According to DFT (PBEsol), Rb2MgCdF6 (Fm-3m) (+0.75% biaxial strain in the (001) plane) has an E_strain of 0.700 meV/atom and a mean in-plane stress (negative in compression) of 0.975 GPa.
At the r2SCAN meta-GGA level, MoN₂ (No. 194) (uniaxial strain ∥ [112̄0]: +2.4%, transverse dimensions constant) shows an E_strain of 8.380 meV/atom and an applied uniaxial stress (σ > 0 for tension) of 11.96 GPa.
According to r2SCAN meta-GGA, CaZnOS (No. 186) (uniaxial strain ε = +1.5% along [112̄0]) has an E_strain of 1.246 meV/atom and an applied uniaxial stress (σ > 0 for tension) of 1.531 GPa.
According to DFT (PBEsol), RbHS (P21/m) (-0.75% biaxial strain in the (010) plane) has an E_strain of 0.194 meV/atom and a mean in-plane stress (negative in compression) of -0.162 GPa.
According to DFT (PBEsol), hexagonal-diamond Ge (P63/mmc) (+3% shear strain between [0001] and [11-20]) has an E_strain of 2.437 meV/atom and a τ of 1.140 GPa.
At the r2SCAN meta-GGA level, post-perovskite MgGeO₃ (No. 63) (-1% biaxial strain parallel to (100)) shows an E_strain of 2.770 meV/atom and a mean in-plane stress (negative in compression) of -4.986 GPa.
According to r2SCAN meta-GGA, pyrite-type PbO₂ (No. 205) (+1.5% [110]/[001] shear strain) has an E_strain of 0.670 meV/atom and a τ of 1.116 GPa.
According to r2SCAN meta-GGA, ordered Ga₀.₅Al₀.₅P (No. 160) ((0001) biaxial strain, ε∥ = +1.5%, ε⊥ = 0) has an E_strain of 6.028 meV/atom and a mean in-plane stress (negative in compression) of 3.185 GPa.
According to PET-OMat-S (machine-learned potential), Mo2Ru4AgAl (R-3m) (-2.4% uniaxial strain along [0001]) has an E_strain of 7.637 meV/atom and an applied uniaxial stress (σ > 0 for tension) of -7.137 GPa.
At the SevenNet-0 (machine-learned potential) level, LaYMo₂N₆ (No. 38) (-0.75% biaxial strain parallel to (010)) shows an E_strain of 0.690 meV/atom and a mean in-plane stress (negative in compression) of -1.002 GPa.
According to CHGNet 0.3.0+D3(BJ) (machine-learned potential), Ba₅P₄ (No. 64) ((001) biaxial strain, ε∥ = +3%, ε⊥ = 0) has an E_strain of 9.676 meV/atom and a mean in-plane stress (negative in compression) of 1.536 GPa.
At the BEEF-vdW level, WMoS4 (P-6m2) (-1% uniaxial strain along [11-20]) shows an E_strain of 1.305 meV/atom and an applied uniaxial stress (σ > 0 for tension) of -2.037 GPa.
According to r2SCAN+rVV10, ordered ZnS₀.₅Te₀.₅ (No. 160) (+1.8% [0001]/[11̄00] shear strain) has an E_strain of 0.589 meV/atom and a τ of 0.446 GPa.
At the DFT (PBEsol) level, Li₃YSc₂S₃Te₃ (No. 157) ((101̄0) biaxial strain, ε∥ = +1.6%, ε⊥ = 0) shows an E_strain of 3.743 meV/atom and a mean in-plane stress (negative in compression) of 1.509 GPa.
According to DFT (PBEsol), BeZnS2 (P3m1) (-1% uniaxial strain along [1-100]) has an E_strain of 0.712 meV/atom and an applied uniaxial stress (σ > 0 for tension) of -1.160 GPa.
At the r2SCAN+D3(BJ) level, ordered AuBr₀.₅I₀.₅ (No. 113) (uniaxial strain ε = +1% along [110]) shows an E_strain of 0.160 meV/atom and an applied uniaxial stress (σ > 0 for tension) of 0.167 GPa.